Computed values

gas-phase dissociative ionization e⁻ + 1,4-C6H4(NH2)2 → C6H6N⁺ (SMILES Nc1cc[c]cc1) + NH2 + 2 e⁻, parent molecule: 1,4-diaminobenzene; ωB97M-V//ωB97X-D3(BJ); thermodynamic threshold (T = 0 K): 12.00 eV
gas-phase dissociative ionization e⁻ + BMe2(OAc) → BMe2⁺ + OAc + 2 e⁻; ωB97M-V//ωB97X-D3(BJ) (remark: not checked against measurements); thermodynamic threshold (T = 0 K): 11.70 eV